Calculated properties

formula & space group & system & functional & remark & result \\
\hline
Al1.25Co0.75O3 & R-3c & random alloy & DFT-r2SCAN & - & V/N 8 Å3/atom \\
BaHI & P4/nmm & neutral vacancy on the hydrogen sublattice (VH), H-rich regime & r²SCAN+rVV10 & - & formation energy 1.2 eV \\
ordered BeGeAs$_{0.5}$P$_{1.5}$ & C2 & vacancy on the germanium sublattice (VGe) & r²SCAN with HSE06 band edges & further charges may be stable & charge-state transition level (+/0) referenced to the VBM 0.24 eV; charge-state transition level (+/0) under the CBM 1.24 eV \\
FeP$_4$Si$_4$ & P1 & vacancy on the iron sublattice (VFe), Δμ at the growth limit of lowest defect ΔH$_f$ & r²SCAN with HSE06 band edges & - & formation energy (charge 0, Fermi level at VBM) 2.85 eV; formation energy (charge -1, Fermi level at VBM) 4.29 eV; formation energy (charge -2, Fermi level at VBM) 6.03 eV \\
Ga$_2$GeTe & I$\bar{4}$2d & antisite germanium on the gallium sublattice (GeGa), Δμ at the growth limit of lowest defect ΔH$_f$ & r²SCAN+rVV10 with HSE06 band edges & - & midgap formation energy 1.03 eV \\
rutile O$_2$Pd(001) & - & top layer O2Pd, then O2Pd & DFT-r2SCAN & - & out-of-plane displacement of outer palladium atoms (positive away from the slab centre) -0.07 Å; out-of-plane displacement of outer oxygen atoms (positive away from the slab centre) 0.04 Å \\
monoclinic HfO$_2$ & - & hydrogen replacing oxygen (HO), site multiplicity 4, Wyckoff letter e, coordinates 0.43 0.17 0.66 & DFT-HSE06 & - & photoluminescence linewidth at room temperature for recombination of a valence-band hole with the defect in charge state 0 0.64 eV \\
AgPb$_4$O$_4$Cl & P4/n, tetragonal & (101) facet, top layer Pb, then Pb, from the bulk band edges & r²SCAN+rVV10 & - & E$_{vac}$ − E$_{VBM}$ 5.0 eV \\